First-principles data

HSE gives near-interface Si dangling bond (Si_3 back-bonds) with added SH, Si2N2O on Si(001) (z = 1.0 Å into Si, with z = 0 at interface 2) (remark: one site in one model; the site was built around H, so may be tight; a lower structure may be missing; its depth differs with its charge; not checked against measurements) an EB vs. free SH radical, positive if bound, constant charge 0 of 1.58 eV, an Eb(SH) relative to the isolated SH radical, Eb > 0 if bound, EF = EV of Si of 1.58 eV, an energy released on binding a free SH radical, Fermi level at the middle of the Si band gap of 1.58 eV and a binding energy (positive if bound) relative to a free SH radical, Fermi level at the CBM of Si of 1.38 eV.